We ran r2SCAN+U on Fe3GaO6 in Ima2 and found that its theoretical energy band gap is 1.08 eV.

When vanadium monotelluride in P4/nmm is calculated with r2SCAN+rVV10, the largest site-resolved magnetic moment is 1.75 Bohr magnetons and the volume magnetization μ0M is 0.00 T.

When ordered Sc0.5In0.5N in Fd-3m is calculated with r2SCAN, the net magnetic moment μ is 0.00 μB/atom.

When Ca2In2O5 in Pnma is calculated with r2SCAN, the atomic volume is 14.2 Å³ per atom.

When Ca2Cu2Te3 in P-1 is calculated with r2SCAN, the E_f is -1.10 eV/atom.

When VCoB4 in P2/m is calculated with r2SCAN, the shear modulus is 207 GPa and the elastic modulus (E) is 501 GPa.

We ran r2SCAN on Sc2Ir5SnB2(111) in P4/mbm and found that its surface formation energy is 2.07 J/m2.

We ran r2SCAN+U on Ga2CrO5 in C2/m and found that its atomic volume is 10.6 Å³ per atom.

We ran r2SCAN on PdSnGe in P21/m and found that its atomic volume is 20.5 Å³ per atom.

When the (331) surface of HgF2 in Fm-3m is calculated with r2SCAN, the surface formation energy is 0.46 J/m2.

We ran r2SCAN on TaFe4P2 in P42/mnm and found that its largest site-resolved magnetic moment is 2.21 Bohr magnetons, its volume magnetization μ0M is 1.18 T, its absolute spin polarisation at the Fermi level is 37 % and its energy of the lowest non-ferromagnetic order relative to the ferromagnetic state is 76 meV per magnetic atom.

When Li2FeP4O12 in Pc is calculated with r2SCAN+U, the crystal density is 2.83 g cm⁻³ and the decomposition energy (negative if stable) is 8 meV atom⁻¹.

When InVO3 in P21/c (no spin) is calculated with r2SCAN+U, the atomic volume is 18.4 Å³ per atom.

When GaBi in Pnnm is calculated with r2SCAN+rVV10, the atomic volume is 30.5 Å³ per atom.

When Mg3V2O5 in R-3m is calculated with r2SCAN+U, the atomic volume is 9.6 Å³ per atom.

When Mn2CuGa in P4/mmm is calculated with r2SCAN, the E(lowest collinear) − E(noncollinear) is 0.0 meV per magnetic atom, the frozen-geometry noncollinear (NCL) energy gain is 0.0 meV per magnetic atom, the energy lowering from the most stable planar or collinear to a non-coplanar spin structure is 0.0 meV per magnetic atom, the energy gain ΔE of the lowest spin order identified, collinear or noncollinear, vs. the candidate's own order is 0.0 meV per magnetic atom, the net magnetisation per magnetic atom with non-collinear spins allowed is 0.00 Bohr magnetons and the magnetisation with non-collinear order allowed is 0.00 T.